DFT results

Si_Mo defect in a free-standing MoSi2N4 monolayer was studied in r2SCAN+rVV10 (remark: not checked against measurements), where its formation energy when neutral (from diamond-structure Si and bcc Mo) equals 4.37 eV.
amorphous Ru46W28N26 with one W atom replaced by Ru (mean over sites) was studied in r2SCAN (remark: not checked against measurements; a learned potential made the glass; only 2 sites gave a value), where its formation energy of the substitutional atom, bulk Ru and W references equals 0.86 eV.